First-principles data

## MnZnNa$_2$O$_4$ (space group P$\bar{6}$m2)
SevenNet-l3i5 (machine-learned potential) results
lowest optical phonon at the zone centre (negative if imaginary): -64.64 cm⁻¹

## CuPt-ordered InGaSb2 (space group R3m)
PET-MAD-S 1.6 (machine-learned potential) results
lowest optical phonon at the zone centre (negative if imaginary): 40.62 cm⁻¹

## AlCo$_2$ (space group P$\bar{3}$m1)
SevenNet-l3i5 (machine-learned potential) results
lowest optical phonon at the zone centre (negative if imaginary): 159.4 cm⁻¹

## ScInSe$_3$ (space group P6$_3$/mmc)
MACE-MPA-0 (machine-learned potential) results
lowest optical phonon at the zone centre (negative if imaginary): 31.50 cm⁻¹

## GeBiSb$_3$S$_7$ (space group P3m1)
rVV10 results
lowest optical phonon at the zone centre (negative if imaginary): -50.97 cm⁻¹

## 2H-AgInO2 (space group P63/mmc), -3% biaxial strain in the (0001) plane
LDA results
lowest optical phonon at the zone centre (negative if imaginary): 23.81 cm⁻¹

## Zn$_6$SSe$_3$Te$_2$ (space group P3m1)
PBE results
lowest optical phonon at the zone centre (negative if imaginary): 20.61 cm⁻¹

## FeRbTe$_2$ (space group C2/c)
PET-OMat-S (machine-learned potential) results
lowest optical phonon at the zone centre (negative if imaginary): 33.89 cm⁻¹

## TaFeSe$_4$, isolated sheet, +3.6% uniaxial strain along the shortest lattice vector
PET-MAD-S 1.6 (machine-learned potential) results
lowest optical phonon at the zone centre (negative if imaginary): 68.22 cm⁻¹

## hcp cadmium, +1.5% uniaxial deformation along [11$\bar{2}$0]
PET-MAD-S 1.6 (machine-learned potential) results
lowest optical phonon at the zone centre (negative if imaginary): 32.18 cm⁻¹

## molybdenum diselenide, isolated sheet
rev-vdW-DF2 results
lowest optical phonon at the zone centre (negative if imaginary): 162.3 cm⁻¹

## rock-salt scandium monoselenide, +2.4% [111] uniaxial strain, lateral dimensions fixed
PBE results
lowest optical phonon at the zone centre (negative if imaginary): 215.7 cm⁻¹

## LiRuZn2 (space group Fm-3m)
PET-OMAD-S (machine-learned potential) results
lowest optical phonon at the zone centre (negative if imaginary): 176.4 cm⁻¹

## magnesium hexafluorozirconate (space group Fm$\bar{3}$m), pressure: 5 GPa
PBE results
lowest optical phonon at the zone centre (negative if imaginary): -78.56 cm⁻¹
mean electronic relative permittivity: 2.025

## Ni$_4$Lu$_3$YSb$_4$ (space group P$\bar{4}$3m), pressure: 6 GPa
PBEsol results
lowest optical phonon at the zone centre (negative if imaginary): 91.75 cm⁻¹

## 1T-titanium diselenide (space group P$\bar{3}$m1)
optB88-vdW results
lowest optical phonon at the zone centre (negative if imaginary): 115.8 cm⁻¹